crystal	case	theory	remark	transition-state energy (relative to the free gas and the empty glass) [eV]	activation barrier (from the molecule's lowest state beside the bond) [eV]
FSG (SiOF) with 7 at.% F (modeled as Si36F8O68)	reaction Si-O + HF → Si-F + H-O of one molecule with one Si-O bond, at one 1.62 Å bond picked as typical, with the attacked Si bonded to 4 O, and the leaving O to 2 Si at an angle of 150° to the bond	r2SCAN+rVV10	barely checked against measurements; the glass is a bond-switching model; probably about 0.2 eV too low, to judge by coupled cluster on molecules	0.98	1.35